Formula; Space group; Case; Functional; Nearest-neighbour Ge–In distance, charge state 0 [Å]; Ge displacement from the ideal lattice site, charge state 0 [Å]; Nearest-neighbour Ge–In distance, charge state -1 [Å]; Ge displacement from the ideal lattice site, charge state -1 [Å]; Nearest-neighbour Ge–In distance, charge state -2 [Å]; Ge displacement from the ideal lattice site, charge state -2 [Å]
γ-InSe; R3m, no. 160; Ge at the Se position, on the 3a site with 3 In neighbours at a mean 2.65 Å; DD-RSH-CAM; 2.58; 0.19; 2.60; 0.21; 2.62; 0.54